Simulation summary

Q: What does PET-OMAD-S (machine-learned potential) give for TaRuSb (F-43m)?
A: The bulk modulus is 192 GPa.